Simulation summary

ZrTa2W3 in P4/mmm by DFT (PBEsol) => density of states within about 0.2 eV of the Fermi level 0.967 states/eV per atom, shear modulus (Hill average) 61.98 GPa, Young's modulus (Hill average) 170.1 GPa, elastic constant C11 318.4 GPa, elastic constant C12 183.8 GPa, elastic constant C13 169.3 GPa
NbWSSe₃ in P3m1, No. 156, -0.8% (0001) biaxial strain by r²SCAN+rVV10 => density of states within about 0.2 eV of the Fermi level 0.494 states/eV per atom
Pt₂B in P6₃/mmc, No. 194 by MS-B86bl => density of states within about 0.2 eV of the Fermi level 0.567 states/eV per atom, energy relative to the Pnnm structure 38.98 meV/atom
MgLaPtAu in R3m, No. 160 by DFT (PBEsol) => density of states within about 0.2 eV of the Fermi level 0.453 states/eV per atom, mean Fermi velocity 5.723 10⁵ m/s, shear modulus (Hill average) 33.54 GPa, Young's modulus (Hill average) 89.07 GPa, elastic constant C11 140.1 GPa, elastic constant C12 66.97 GPa
LiSrZnF₆ in P312, No. 149, +1.5% biaxial strain in (0001), no Poisson relaxation by DFT (PBEsol) => density of states within about 0.2 eV of the Fermi level 1.069 states/eV per atom, energy relative to the unstrained cell 2.327 meV/atom, mean in-plane stress, positive in tension 1.741 GPa
ordered Hf₁.₅Ti₀.₅Pd in P4mm, No. 99, -2.4% (001) biaxial strain by HSE12s => density of states within about 0.2 eV of the Fermi level 0.626 states/eV per atom, mean in-plane stress, positive in tension -3.992 GPa
MgLa₂Y in P4mm, No. 99 by HISS+SOC => density of states within about 0.2 eV of the Fermi level 0.995 states/eV per atom, mean Fermi velocity 2.851 10⁵ m/s
Nb₂RuAg in P4/mmm, No. 123, constrained to the Nb₂RuNi lattice by DFT (PBEsol) => density of states within about 0.2 eV of the Fermi level 0.733 states/eV per atom, mean Fermi velocity 5.351 10⁵ m/s
MoRuNi₂ in Pmm2, No. 25 by DFT (PBEsol) => density of states within about 0.2 eV of the Fermi level 0.988 states/eV per atom, mean Fermi velocity 2.607 10⁵ m/s, shear modulus (Hill average) 106.5 GPa, Young's modulus (Hill average) 283.1 GPa, Drude plasma energy (mean over directions) 4.578 eV, resistivity times mean free path, ρλ (mean over directions) 8.025 10⁻¹⁶ Ω m²
YTiRuAg in P4mm, No. 99, constrained to the YScRuAg lattice by r²SCAN+SOC => density of states within about 0.2 eV of the Fermi level 0.817 states/eV per atom, mean Fermi velocity 3.000 10⁵ m/s
YTe in P4/nmm, No. 129, constrained to the ScTe lattice by DFT-LDA => density of states within about 0.2 eV of the Fermi level 0.424 states/eV per atom, mean Fermi velocity 6.382 10⁵ m/s
GePb₅C₂ in Pmm2, No. 25 by SCAN+rVV10 (remark: doubtful) => density of states within about 0.2 eV of the Fermi level 0.310 states/eV per atom
TiPtZnIn in F4̄3m, No. 216, constrained to the TiNiZnIn lattice by optB88-vdW (remark: doubtful: the average over energy may be far from the value at the Fermi level itself, and can even change the other way) => density of states within about 0.2 eV of the Fermi level 0.555 states/eV per atom
LaScPd2Ga2 in P-3m1 by DFT-LDA => density of states within about 0.2 eV of the Fermi level 0.731 states/eV per atom
PbSiGe6 in I-4, +2% biaxial strain in the (001) plane by optB86b-vdW => density of states within about 0.2 eV of the Fermi level 0.061 states/eV per atom, energy relative to the unstrained cell 5.689 meV/atom, mean in-plane stress, positive in tension 1.730 GPa
Ag₃BiSe₄ in C2/m, No. 12 by LAK => density of states within about 0.2 eV of the Fermi level 0.374 states/eV per atom